Simulation summary

Q: What does HISS give for Ni₃Pb (No. 221) (keeping the Pt₃Pb lattice) (remark: without LO-TO splitting)?
A: The highest phonon wavenumber at q = 0 (without LO–TO splitting) is 133 cm⁻¹.

Q: What does PET-OMAD-S (machine-learned potential) give for Ag₂MgSi₂Sr (No. 164)?
A: The shear modulus (VRH average) is 32.87 GPa, the polycrystalline Young's modulus (Hill) is 84.21 GPa, the elastic modulus C11 is 143.7 GPa, the elastic modulus C12 is 55.97 GPa, the elastic modulus C13 is 31.43 GPa and the elastic modulus C33 is 82.35 GPa.